According to rVV10, Ba2ScFeO6 (P4/mmm) (spins parallel) has a largest on-site spin moment of 2.445 μ_B.
At the optPBE-vdW level, FeGe2F6 (#2) (-2% equibiaxial strain in (001)) shows a largest on-site spin moment of 3.646 μ_B.
At the PBE0 level, CaMn3SiGe3O12 (#148) (remark: not the ground state) shows a largest on-site spin moment of 4.596 μ_B.
According to PBEsol, Sr2CrTaO6 (#127) (ferromagnetic (100) planes stacked antiferromagnetically) has a largest on-site spin moment of 2.452 μ_B and an energy relative to the FM-initialized state of -224.1 meV per Cr atom.